Calculated properties

At the OFR2 level, Sb substituting for Al in Pt3Al [I4/mcm] (1 in 8) shows a density of states within about 0.4 eV of the Fermi level of 0.486 states/eV per atom.
At the DFT-PBEsol level, a Sn-on-Ga substitution (site 2 of 2) in ZnGa₄Al₅ [P1̄] (1 of 20 replaced) shows a density of states within about 0.4 eV of the Fermi level of 0.370 states/eV per atom.
At the DFT (r2SCAN) level, InAu₂Bi [Pm] shows a density of states within about 0.4 eV of the Fermi level of 0.373 states/eV per atom.
At the DFT-PBEsol level, Mn substituting for Fe in FePt2Cu [Pmmm] (1 in 8) shows a density of states within about 0.4 eV of the Fermi level of 0.733 states/eV per atom, a spin polarisation near the Fermi level of 7.18 %, a net spin moment of the cell of 0.336 μB and a largest spin moment on one atom of 3.712 μB.
According to MS-PBEl, Sc3PtGa5 [P-62m] has a density of states within about 0.4 eV of the Fermi level of 0.255 states/eV per atom.
According to DFT-PBEsol, TiIrGe [P-62m] has a density of states within about 0.4 eV of the Fermi level of 0.697 states/eV per atom.
At the r2SCAN+rVV10 level, a Cl-on-O substitution (next to 2 Al) in brownmillerite-type Ca₂MnAlO₅ (1 of 20 replaced) shows a density of states within about 0.4 eV of the Fermi level of 0.036 states/eV per atom, a spin polarisation near the Fermi level of 99.98 %, a net spin moment of the cell of 17 μB and a largest spin moment on one atom of 3.632 μB.
At the DFT-PBEsol level, ordered SrPd₂P₀.₅As₁.₅ [P4̄m2] shows a density of states within about 0.4 eV of the Fermi level of 0.491 states/eV per atom.
According to DFT (r2SCAN), a Cl-on-C substitution in Lu₃TlC [Pm3̄m] (1 of 8 replaced) has a density of states within about 0.4 eV of the Fermi level of 0.269 states/eV per atom.
At the BEEF-vdW level, a vanadium-on-Ti substitution (site 1 of 2) in Ti₃Ni₁₃ [P6̄m2] (with 16.7% vanadium) shows a density of states within about 0.4 eV of the Fermi level of 1.140 states/eV per atom, a net spin moment of the cell of 0.002 μB and a largest spin moment on one atom of 0.000 μB.
According to DFT-PBEsol, neutral antisite Zr on the Mg sublattice (site 1 of 5) in CaMg₁₄Zr [P4/mmm] (32-atom simulation cell) has a density of states within about 0.4 eV of the Fermi level of 0.622 states/eV per atom.
At the DFT (r2SCAN) level, a Si-on-C substitution in Hf₄GeC₂P [P6̄m2] (1 of 8 replaced) shows a density of states within about 0.4 eV of the Fermi level of 0.311 states/eV per atom.
At the r2SCAN+SOC level, SrPdGa₄ [Cmcm] shows a density of states within about 0.4 eV of the Fermi level of 0.331 states/eV per atom.
At the r2SCAN+SOC level, TiNbRu₆ [P4/mmm] shows a density of states within about 0.4 eV of the Fermi level of 1.130 states/eV per atom.
According to DFT-PBEsol, Ni substituting for Fe (next to 4 Al and 8 Fe) in Fe6GaAl [P4/mmm] (16.7% Ni) has a density of states within about 0.4 eV of the Fermi level of 0.762 states/eV per atom, a spin polarisation near the Fermi level of -39.50 %, a net spin moment of the cell of 11.65 μB and a largest spin moment on one atom of 2.350 μB.
According to hybrid DFT (HSE06), Sr₂CaPt₈Pd [C2/m] has a density of states within about 0.4 eV of the Fermi level of 0.486 states/eV per atom.
At the DFT-PBEsol level, a neutral Fe vacancy in FeSb2O6 [P42/mnm] (36-atom cell) shows a density of states within about 0.4 eV of the Fermi level of 0.151 states/eV per atom, a spin polarisation near the Fermi level of -87.65 %, a net spin moment of the cell of 14.03 μB and a largest spin moment on one atom of 3.811 μB.
At the DFT (r2SCAN) level, Y2Ni4CuP3 [P-4m2] shows a density of states within about 0.4 eV of the Fermi level of 0.512 states/eV per atom.
At the DFT (LDA) level, Mn₂FeRuNi₂Ga₂ [P4̄m2] shows a density of states within about 0.4 eV of the Fermi level of 0.781 states/eV per atom, a spin polarisation near the Fermi level of 37.30 %, a largest spin moment on one atom of 2.757 μB, a magnetocrystalline anisotropy (positive for an easy axis) of 0.002 meV/atom, a magnetocrystalline anisotropy per volume (positive for an easy axis) of 0.034 MJ/m³ and an orbital moment of the most magnetic element of 0.029 μB.
According to DFT-PBEsol, a Ni-on-Ag substitution in silver indium diselenide [R3̄m] (1 of 7 replaced) (remark: doubtful: the moment doesn't fit the electron count, so bands are partly filled on this k-mesh) has a density of states within about 0.4 eV of the Fermi level of 0.348 states/eV per atom, a spin polarisation near the Fermi level of -0.06 %, a net spin moment of the cell of 1.734 μB and a largest spin moment on one atom of 0.940 μB.
According to DFT-PBEsol, the neutral La vacancy in cubic Laves phase lanthanum dialuminide [Fd3̄m] (24-atom simulation cell) has a density of states within about 0.4 eV of the Fermi level of 0.566 states/eV per atom.
At the r2SCAN+SOC level, Zn substituting for Al in Fe4AlSi3 [P4/mmm] (1 in 4) shows a density of states within about 0.4 eV of the Fermi level of 0.506 states/eV per atom.
According to r2SCAN+D3(BJ)-ATM, La₃Rh₉B₂Ge [P3̄m1] has a density of states within about 0.4 eV of the Fermi level of 0.544 states/eV per atom.
According to DFT-PBEsol, In substituting for Pb (6-fold site) in Rh3Pb2S2 [R-3m] (1 in 8) (remark: doubtful: the average over energy may be far from the value at the Fermi level itself, and can even change the other way) has a density of states within about 0.4 eV of the Fermi level of 0.458 states/eV per atom.